{"compound": "InGaZnO4 in a low-density amorphous state at 5.24 g/cm³", "system": "O atom (bonded to 1 In and 2 Ga; 2.93 Å from the defect) at an O vacancy with one H 2.5 Å away (charge -1; as H on metal; the missing O was bonded to 1 In and 2 Zn; the metals nearest to the vacant site are Zn at 1.2 Å, In at 1.9 Å, Zn at 2.8 Å, Ga at 3.1 Å and Ga at 3.4 Å)", "method": "LAK on r2SCAN geometries", "remark": "such values missed their lab check; a learned potential made the glass; metals trap two of the electrons, and in HSE06 such forms are almost never as stable as charge +1", "¹⁷O C_Q [MHz]": 4.41}
{"compound": "wurtzite Al0.67Sc0.33N(0001) thin-film capacitor with its top and bottom Pd(001) electrodes shorted together", "system": "8 cation planes thick, ordered alloy with zigzag chains of the rarer cation, fcc Pd strained to fit the film, abrupt single-domain model", "method": "HSE06 band edges on the r2SCAN+rVV10 line-up", "remark": "this method missed its lab check; the electrode is strained by up to 6.7%; an electrode reconstructed", "electron barrier height for polarization directed away from the interface [eV]": 2.35, "electron barrier height for polarization directed toward the interface [eV]": 1.80, "φBp at the interface where P points from the electrode into the film [eV]": 1.69, "EF − EV at the interface that the polarisation points towards [eV]": 2.24}
{"compound": "short-circuited V(001)/PbZr0.5Ti0.5O3(001)/V(001) capacitor with a tetragonal P4mm film", "system": "16 cation planes thick, ending in (Zr,Ti)O2 below and PbO above, ordered alloy, bcc V strained to fit the film, single domain, polarized away from the top interface", "method": "HSE06 band edges on the r2SCAN+rVV10 line-up", "remark": "this method missed its lab check; the electrode is strained by up to 5.3%; an interface reacted; carriers spilled into the film in r2SCAN+rVV10, so barriers and fields reflect a pinned band edge, not the interface", "electron barrier height for polarization directed away from the interface [eV]": 1.53, "electron barrier height for polarization directed toward the interface [eV]": -0.04, "φBp at the interface where P points from the electrode into the film [eV]": 2.03, "EF − EV at the interface that the polarisation points towards [eV]": 3.60}
{"compound": "hydroxylated alpha-phase Al2O3 (0001) with 15.3 × 10¹⁴ bridging OH groups per cm²", "system": "O atom (in a molecule with no bond to the surface; bonded to C and Si; accepting 2 H bonds from O) of intact adsorbed SiMe3(OEt), coverage 0.73 per nm²", "method": "r2SCAN+rVV10", "bond distance R(O–C) [Å]": 1.43, "bond distance R(O–Si) [Å]": 1.67, "minimum H-to-acceptor distance in H-bonds accepted from oxygen donors [Å]": 1.93, "vertical offset Δz from the highest non-H atom of the pre-adsorption surface [Å]": 2.6}
{"compound": "reaction AlH3(N(CH3)3)* → AlH2(N(CH3)3)* + H* on Al/Ni-terminated NiAl(110) precovered with 1.2 iPr-amd per nm²", "system": "1.64 nm² cell, iPr-amd: N,N'-diisopropylacetamidinate", "method": "optB88-vdW//rev-vdW-DF2", "remark": "the same calculation in rev-vdW-DF2 missed its lab check on clean surfaces' barriers; the clean surface's cell may differ in width", "TS energy shift, covered minus clean surface, gas-referenced [eV]": 0.25}
{"compound": "C11b WSi2 with Co substituted on W sites at the (112)[1-10] symmetric tilt grain boundary", "system": "one solute atom per 0.82 nm²", "method": "DFT (r2SCAN)", "remark": "not checked against measurements", "min E_seg vs. substitutional solute in bulk WSi2 (E_seg < 0: segregation favored) [eV]": -0.52}
{"compound": "a-In–Ga–Zn–O with cation ratio In:Ga:Zn = 1:4:1", "system": "O atom (neighbours Ga at 1.86 Å (which has 4 O), Ga at 1.89 Å (5 O), In at 2.08 Å (4 O); 3.21 Å from the defect) at an O vacancy holding one H (charge 0; as H on metal; the missing O was bonded to 1 In and 2 Ga; nearest metals Ga at 1.7 Å, Ga at 2.1 Å, In at 3.0 Å, Ga at 3.2 Å and Ga at 3.3 Å)", "method": "HSE06 on r2SCAN geometries", "remark": "a learned potential made the glass; it may ionize in a larger cell; this form is never the stable one in HSE06", "s-orbital spin population in the atom's PAW sphere [electrons]": 0.006, "p component of the local spin magnetization in the PAW sphere [electrons]": 0.047}
{"compound": "polar orthorhombic (Pca21) ZrO2 with Ga on 6.25% of the cation sites and compensating vacancies on 1.56% of the O sites", "system": "(111) film at 0% biaxial strain, one quasi-random Zr30Ga2O63 cell, lowest unconstrained path found for polarization reversal in 32 formula units", "method": "r2SCAN+rVV10", "volume per cation at the transition state [Å3]": 33.94, "theoretical Eg (at the transition state) [eV]": 4.01}
{"compound": "Ni2Si", "space_group": "Pnma, orthorhombic", "system": "freestanding 1.75 nm thick membrane with (001) surface orientation, made, 30 atomic layers, both faces Ni-terminated and cut 0.64 Å above the next Si layer, 300 K, current along [100]", "method": "RPBE on rescaled r2SCAN geometries", "remark": "not checked against measurements", "Sharvin conductance per width GSh/W at a Fermi-level offset of -0.2 eV [G₀/nm]": 9.02, "Sharvin conductance per width GSh/W at a Fermi-level offset of -0.1 eV [G₀/nm]": 10.2, "Sharvin conductance per width GSh/W at a Fermi-level offset of +0.1 eV [G₀/nm]": 10.9, "Sharvin conductance per width GSh/W at a Fermi-level offset of +0.2 eV [G₀/nm]": 12.0}
{"compound": "zinc blende GaP", "space_group": "F-43m, cubic", "system": "technetium substituting for gallium, charge -1, spin 1/2, about C3v symmetry, nucleus: Ga with 4 P at 2.34 to 2.36 Å, 3.79 Å from the atom with the most spin, mean of 3 alike", "method": "r2SCAN on HSE06 geometries", "Voronoi atomic spin population ρ [electrons]": 0.003}
{"compound": "F migration from adsorbed ZrF4 to adsorbed Al(CH3CH(CH2)CH3)2 to give Al(CH3CH(CH2)CH3)2F* + ZrF3* on Al-terminated D023-ZrAl3(110)", "method": "rev-vdW-DF2", "remark": "this method missed its lab check; the saddle has no imaginary mode on a rigid slab", "activation energy relative to the separately adsorbed reactants [eV]": 0.96}
{"compound": "α-GaN", "system": "ruthenium substituting for gallium, charge 0, spin 1/2, about Cs symmetry, nucleus: N with 3 Ga at 1.91 to 1.95 Å and 1 Ru at 2.03 Å, 2.03 Å from the atom with the most spin, mean of 2 alike", "method": "hybrid DFT (HSE06)", "¹⁴N isotropic hyperfine coupling constant [MHz]": 14.3, "dipolar hyperfine coupling T of ¹⁴N (A∥ = A_iso + 2T) [MHz]": 4.34, "¹⁴N quadrupole coupling constant e²qQ/h [MHz]": -0.62, "nuclear quadrupole coupling asymmetry η": 0.76, "Voronoi atomic spin population ρ [electrons]": 0.073, "s-orbital spin population in the atom's PAW sphere [electrons]": 0.005}
{"compound": "Sn in place of one N atom 4.3 Å below the TiN(100) surface", "method": "rev-vdW-DF2", "remark": "this method missed its lab check on pure metals", "substitution energy (Sn taken from solid α-Sn, N returned to gaseous NH3 minus 3/2 H2) [eV]": 10.87}
{"compound": "near-interfacial O_i defect in an a-Al2O3/a-InGa3Zn2O8 stack", "system": "4.4 Å into the amorphous InGa3Zn2O8 from interface 1, bonded to 1 In + 2 O at charge +2, bonded to 1 Ga + 1 In + 1 Zn at charge -2, Fermi level at the VBM of amorphous InGa3Zn2O8, against O2 molecules", "method": "DFT (r2SCAN)", "remark": "one site in one model; the defect moves or rebonds away from this site; its depth differs with its charge; not checked against measurements", "formation energy of the defect with charge q = -1 [eV]": 1.61, "formation energy of the defect with charge q = -2 [eV]": 2.08}
{"compound": "polar orthorhombic HfO2 (space group Pca2_1) with 6.25% of the cations replaced by Al and 6.25% by Nb", "system": "clamped to the polar phase's (001) plane at +2% biaxial strain, in its own lowest orientation, one quasi-random Hf28Al2Nb2O64 cell", "method": "DFT-PBEsol", "remark": "not checked against measurements", "shortest pseudocubic lattice parameter [Å]": 4.932, "middle pseudocubic lattice parameter [Å]": 5.080, "longest pseudocubic axis [Å]": 5.335}
{"compound": "free-standing rock-salt (Fm-3m) MgO(100) slab with 7 cation layers", "system": "3×3 cell, bare, doped with 1 Sr for Mg per 79 Å² cell, dopants in the middle layers", "method": "PBEsol on r2SCAN+rVV10 geometries", "remark": "not checked against measurements", "solution energy (taking up rock-salt SrO and giving off rock-salt MgO) [eV per Sr]": 2.612, "absolute difference in vacuum-level step between the doped and undoped films [eV]": 0.00}
{"compound": "restructured bare (001) surface of monoclinic ZrO2 following uptake of 2.8 HF per nm²", "system": "1.07 nm² cell", "method": "rev-vdW-DF2//r2SCAN+rVV10", "remark": "a rebuilt layer, which a real surface needn't reach", "surface-modification-induced change in vacuum level relative to the electrostatic potential at the slab center [eV]": -0.36}
{"compound": "initially bare Al(111), then modified (added Cl: 7.3 per nm²)", "system": "recoil ejection of AlCl2 from the surface, kick along the outward normal to the group AlCl2 as a whole, which has 2 Al-Cl bonds to the surface and whose Al lies 2.07 Å below the highest atom, 0.83 nm² cell at 0 K", "method": "r2SCAN molecular dynamics", "remark": "not checked against measurements; the fragment may still share charge with the slab where its flight was stopped", "estimated outward kinetic energy Ek retained by AlCl4 after ejection by a recoil of 6.847 eV [eV]": 0.09}
{"compound": "hydroxylated (0001) slab of hexagonal La2O3 (OH coverage: 10.0 nm⁻²)", "system": "O atom (in C7H12NOZr; bonded to H and Zr; accepting 2 H bonds from O) of the adsorbed product of the step O-Zr(C5H5)(NMe2)2* + H2O → O-Zr(C5H5)(NMe2)(OH)* + HNMe2 (earlier: ZrCp(NMe2)3 binds at O-H and loses NMe2 as HNMe2), coverage 0.83 per nm²", "method": "r2SCAN ΔSCF on r2SCAN+rVV10 geometries", "remark": "its lab check passed, but had no case like this; one of several forms of this termination; the surface is metastable, as it has a lower form; the substrate's O line converged slowly; the product may have lower forms", "initial-state contribution to the substrate-referenced oxygen 1s binding-energy shift [eV]": 1.12}
{"compound": "indium zinc oxide (amorphous, 5 In per 1 Zn)", "system": "In atom (bonded to 5 O; 2.70 Å from the defect) at an O vacancy with one H 2.3 Å away (charge -1; as H on metal; the missing O was bonded to 1 In and 2 Zn; the metals nearest to the vacant site are Zn at 1.5 Å, Zn at 1.6 Å, In at 1.8 Å, In at 3.0 Å and In at 3.7 Å)", "method": "DFT (r2SCAN)", "remark": "such values missed their lab check, which had only other elements; a learned potential made the glass; it may ionize in a larger cell; metals trap two of the electrons, and in HSE06 such forms are almost never as stable as charge +1", "QCC C_Q for In-115 [MHz]": 226, "asymmetry parameter of the nuclear quadrupole interaction": 0.23}
{"compound": "c-In2O3", "system": "nitrogen–nitrogen defect pair (N_O–N_O), charge +2, spin 1, about C2 symmetry, nucleus: In with 4 O at 2.10 to 2.14 Å and 2 N at 2.25 Å, 2.25 Å from the atom with the most spin", "method": "hybrid DFT (HSE06)", "remark": "the isotropic part lacks core polarization", "¹¹⁵In hyperfine A-tensor eigenvalue with the smallest absolute value [MHz]": -123, "principal ¹¹⁵In hyperfine coupling constant of intermediate magnitude [MHz]": -151, "principal ¹¹⁵In hyperfine coupling constant of largest magnitude [MHz]": -158}
{"compound": "cleavage of the Si–Ge bond by aqueous F⁻ in the Si(OH)3-Ge(SiH3)3 cluster model of SiGe", "system": "3 further explicit waters, etchant at 1 mol/L, associative path", "method": "ωB97M-V/C-PCM//B3LYP-D4", "remark": "this method missed its lab check; ωB97M-V's barriers for Ge and SiGe are far above those from measured etch rates", "Gibbs energy of activation at 25 °C taken as the largest increase from the reactants or any preceding minimum [kJ/mol]": 39.4, "base-10 logarithm of the per-bond Eyring rate in s⁻¹ at 25 °C and an etchant concentration of 1 mol L⁻¹": 5.9}
{"compound": "hydroxylated (101) face of α-cristobalite SiO2 with 4.9 OH nm⁻² present as single silanols", "system": "band of the O-H stretch of weakly hydrogen-bonded OH bonded to Si (3 modes per cell) at the reacting site before the step O-HfBr3* + H2O → O-HfBr2(OH)* + HBr (earlier: HfBr4 binds at O-H and loses Br as HBr), 1.6 nm² cell", "method": "rev-vdW-DF2", "mean bond length ⟨r⟩ of the stretching bonds [Å]": 0.975}
{"compound": "Al(CH3) adsorbed on Al-terminated Al3Ta(110) precovered with 17.2 Al per nm²", "system": "1.4 nm² cell", "method": "RPBE//rev-vdW-DF2", "remark": "the same calculation in rev-vdW-DF2 missed its lab check on clean surfaces", "formation energy relative to Al(s), CH4(g) and H2(g) [eV]": 0.67, "adsorption energy difference from the bare surface (positive if weaker) [eV]": -0.21}